DFT results

Q: What does ωB97M-V//ωB97X-D3(BJ) give for the gas-phase dissociation IrMeCl2⁺ → IrCl2⁺ + CH3 (remark: not checked against measurements; a ground state's spin is unsure)?
A: The D(0 K) is 2.93 eV.

Task: estimate the r2SCAN+rVV10 result for the etch step CH3F(g) → CH3 (on 3 Mo) + F (on 3 Mo) (CH3F breaking its C-F bond) on uncovered Mo(110) surface (in-plane supercell area: 1.12 nm2) (remark: not checked against measurements).
Answer: energy change from the separated reactants to the product -2.93 eV

Q: What does r2SCAN with HSE06 band edges give for the Ce_Al defect in α-aluminum oxide (for atomic reservoirs at Δμ(Ce) = 0 eV and Δμ(Al) = 0 eV, zero being the pure element) (remark: the defect may not keep this charge in a larger cell; not checked against measurements)?
A: The formation energy at the VBM for charge state +2 is -0.68 eV.

Q: What does r2SCAN give for polar orthorhombic (Pca21) ZrO2 with Ti on 6.25% of the cation sites (stress-free, one quasi-random Zr30Ti2O64 cell, uniform polarization reversal through the tetragonal structure) (remark: the same calculation in r2SCAN+rVV10 missed its lab check; real films switch at far lower fields)?
A: The ideal coercive field from the steepest point of the switching energy profile, forward is 7.6 MV/cm and the ideal coercive field from the steepest point of the switching energy profile, backward is 10.0 MV/cm.

Task: estimate the r2SCAN ΔSCF on r2SCAN+rVV10 geometries result for an O atom (bonded to C, and to Si of the surface) of intact adsorbed acetic acid on (111)-oriented CoSi₂ with a bare surface ending in the atomic planes Si, Co, Si (θ = 0.91 nm⁻²) (remark: not checked against measurements; at best metastable, as a reacted form is lower).
Answer: ΔEB(O 1s) relative to C-bonded O in AcOH gas with the surface's pre-adsorption work function added 0.23 eV, initial-state contribution to the oxygen 1s chemical shift from oxygen bonded to carbon in AcOH vapour, corrected by adding the adsorbate-free substrate's work function 3.35 eV and final-state contribution to the O 1s core-level shift relative to O bonded to C in gas-phase AcOH, with the work function of the adsorbate-free surface added -3.12 eV

Task: estimate the HSE06 result for the Ca_Si defect in 4H-silicon carbide (quasicubic silicon position in the 4H lattice, net charge +1, spin magnetic moment 3 μB) (remark: its small supercell probably lowers the symmetry; from a small supercell, whose images affect the defect strongly).
Answer: smallest eigenvalue of the on-site force-constant matrix of Ca 9.3 eV/Å², Ca self-force constant in the principal direction of intermediate stiffness 12.9 eV/Å² and maximum principal value of the onsite force-constant tensor Φii of the calcium atom 13.3 eV/Å²

Task: estimate the ωB97M-V//ωB97X-D3(BJ) result for the gas-phase EI fragmentation InCl(AsH₃) + e⁻ → [In(AsH₃)]⁺ + Cl + 2e⁻ (remark: not checked against measurements).
Answer: thermochemical threshold at 0 K 9.76 eV

Task: estimate the RPBE at r2SCAN's lattice result for Si on Hf's site next to Y on Hf's site in monoclinic HfO2 (P21/c) (charge -1, C1 symmetry, local vibrational mode: the highest of 3, mainly a stretch of O-Si) (remark: its lab check passed, but had no case like this; the structure may be metastable in r2SCAN).
Answer: ν_harm 898 1/cm

Task: estimate the PBEsol + Kubo-Greenwood result for structurally amorphous TaN (melt-and-quench structure, atoms held fixed) (remark: the same calculation in r2SCAN missed its lab check on glasses; the true value may be far higher, owing to localization; a learned potential made the glass).
Answer: residual resistivity ρ0 281 μΩ cm

Q: What does LAK with a full core hole on r2SCAN geometries give for a random O atom in amorphous In-Ga-Zn oxide (In:Ga:Zn = 1:2:1) (defect-free) (remark: such values missed their lab check; a learned potential made the glass)?
A: The mean of 32 site-resolved O K-edge NEXAFS onsets (threshold of 0.25 Mb, spectra broadened by 1 eV and calibrated to the experimental peak of ZnO) is 532.22 eV, the oxygen K-edge X-ray absorption threshold, lowest of 32 sites, taken where the cross section reaches 0.25 Mb with 1 eV broadening and calibration against the measured peak of ZnO is 531.00 eV, the 32-site maximum of the O K-shell photoabsorption threshold Eth (0.25 Mb crossing, 1 eV smearing, calibrated to the experimental ZnO peak position) is 533.10 eV, the 1σ dispersion in the onset position of the oxygen K absorption edge over 32 sites is 0.54 eV, the site-averaged oxygen K-edge X-ray absorption onset for the 3 atoms bound to 2 gallium and 1 zinc (taken at 0.25 Mb after 1 eV broadening and calibration to the experimental peak of ZnO) is 532.55 eV and the site-averaged oxygen K-edge X-ray absorption onset for the 4 atoms bound to 2 indium and 1 gallium (taken at 0.25 Mb after 1 eV broadening and calibration to the experimental peak of ZnO) is 531.65 eV.

Q: What does LAK on r2SCAN geometries give for an In atom (bonded to 6 O at 2.13 to 2.24 Å) in amorphous In-Ga-Zn oxide (In:Ga:Zn = 2:2:1) (defect-free, quenched sample 5) (remark: such values missed their lab check, which had only other elements; a learned potential made the glass)?
A: The ¹¹⁵In nuclear quadrupole coupling constant (C_Q) is 136 MHz.

Q: What does LDA on r2SCAN+rVV10 geometries give for a short-circuited TiC(111)/GaN(0001)/TiC(111) capacitor with a wurtzite film and C-terminated electrodes (t = 8 cation layers, B1 TiC strain-matched to the film, single-domain state) (remark: the same calculation in HSE06 missed its lab check; an interface reacted; a band edge is near the Fermi level in r2SCAN+rVV10, so carriers may spill into the film; in GaN, electron barriers came out too high and hole barriers too low)?
A: The electron injection barrier at the electrode from which the polarization points away is 0.16 eV, the electron Schottky barrier height with polarization pointing toward the interface is 1.66 eV, the φBp at the interface where P points from the electrode into the film is 1.77 eV and the hole Schottky barrier height with polarization pointing toward the interface is 0.27 eV.

Task: estimate the RPBE result for a 4-atom Pd cluster on Co(0001) (lowest heaped or upright form).
Answer: shortest Pd-Pd internuclear distance in the cluster 2.67 Å, shortest distance to a surface Co atom 2.50 Å, Bader charge transfer from the cluster to the support (positive when the cluster loses electrons) -0.62 e, cluster net spin magnetic moment from Hirshfeld analysis 1.4 μB and cluster adhesion energy referenced to the unrelaxed gas-phase cluster in its supported shape (positive means bound) 5.57 eV

Q: What does rev-vdW-DF2 give for CH₃CH(CH₃)NH* dissociation to CH₃CH(CH₃)N* + H* on the NiSi(111) surface exposing both Ni and Si (remark: not checked against measurements)?
A: The ΔrE for separately adsorbed species is -0.30 eV.

Task: estimate the r2SCAN-D4//PBE0-D3(BJ) result for the gas-phase reaction InMe2(dmp) → InMe2 + dmp (dmp: 3-dimethylaminopropyl) (remark: not checked against measurements).
Answer: bond dissociation enthalpy at 298 K 288.8 kJ/mol

Task: estimate the HSE06 on r2SCAN+rVV10 geometries result for wurtzite ZnO with Be on 8.33% of the cation sites (stress-free, one quasi-random Zn44Be4O48 cell, lowest unconstrained path found for polarization reversal in 48 formula units).
Answer: computed band gap Eg (at the transition state) 2.81 eV

Task: estimate the a collision-limit estimate on ωB97M-V//PBE0-D3(BJ) with Lindemann falloff result for the gas-phase reaction TaI5 → TaI4 + I (remark: not checked against measurements; unsure, as CCSD(T) disagrees).
Answer: log10 of an upper bound on the rate constant in s⁻¹ at 300 °C, in 100 Pa of N₂ 1.7

Q: What does r2SCAN give for an O atom (bonded to 3 In and 1 Zn; 3.31 Å from the defect) at interstitial H (charge +1; as a hydroxyl; nearest metals Ga at 2.3 Å, Ga at 2.4 Å, In at 2.6 Å, Ga at 3.0 Å and Ga at 3.0 Å) in non-crystalline InGaZnO₄ formed by cooling at 3 kelvin per picosecond (remark: such values missed their lab check; a learned potential made the glass; the sign means little, as η is near 1)?
A: The ¹⁷O quadrupolar coupling constant C_Q is 2.37 MHz and the quadrupolar asymmetry is 0.99.

Task: estimate the ωB97M-V without VV10//ωB97X-D3(BJ) result for gaseous RuBr3 (name: ruthenium tribromide).
Answer: permanent dipole moment (PDM) 0.25 D

Q: What does r2SCAN with HSE06 band edges give for the Ti_Ce defect in ceria (cerium dioxide) (#225) (remark: less sure for a partly filled d or f shell; r2SCAN misplaces the host's 4f levels; the host's gap may be too narrow; this method missed its lab check)?
A: The ε(+4/+3) − Ev is 0.38 eV, the Ec − ε(+4/+3) is 3.25 eV, the ε(+3/+2) − Ev is 0.90 eV, the Ec − ε(+3/+2) is 2.72 eV, the ε(+2/0) − Ev is 1.33 eV and the Ec − ε(+2/0) is 2.29 eV.

Q: What does optB88-vdW//rev-vdW-DF2 give for *NH₂NH → *NH₂N + *H over Ru(101̄5) (remark: not checked against measurements)?
A: The ΔrE for separately adsorbed species is -0.12 eV.

Task: estimate the RPBE//rev-vdW-DF2 result for BN adsorbed on Al-terminated γ-TiAl(110) (remark: the same calculation in rev-vdW-DF2 missed its lab check).
Answer: formation energy E_f with respect to gaseous BH₃, NH₃ and H₂ -0.83 eV

Task: estimate the RPBE//rev-vdW-DF2 result for *SiHI → *SiH + *I over Cu(111) (remark: not checked against measurements).
Answer: ΔrE for separately adsorbed species -0.33 eV

Q: What does binary-encounter-Bethe (BEB) theory on Hartree-Fock orbitals with an ωB97M-V threshold give for gaseous B2Br4 (name: diboron tetrabromide) (remark: not checked against measurements)?
A: The total cross section for ionization by electron impact at 100 eV is 17.2 Å², the total cross section for ionization by electron impact at 200 eV is 12.9 Å², the total cross section for ionization by electron impact at 500 eV is 7.27 Å² and the total cross section for ionization by electron impact at 1000 eV is 4.33 Å².